Computed values

Sc₂Zr₃N₄ [P3̄m1] by r²SCAN -> magnetic moment 0.00 μB per atom